HfZrO4 [Pc, monoclinic], Ta–Si complex (Ta_Hf–Si_Hf), polar orthorhombic phase, Hf and Zr in alternate (001) planes, charge -1, atom: Ta with 7 O at 1.93 to 2.19 Å, part of the defect by r²SCAN → net Bader charge on Ta in the ground state 2.89 e
excess Ta atom in non-crystalline In2O3, charge q = +5, average of all cells by r²SCAN (remark: a learned potential made the glass; a saddle is unconfirmed) → Ta Bader charge, transition-state configuration of migration 2.84 e, total magnetic moment at the transition state of migration 0.0 Bohr magnetons, closest-atom distance from Ta in the transition-state configuration for migration 1.85 Å, transition-state strain energy of the glass matrix for migration 13.27 eV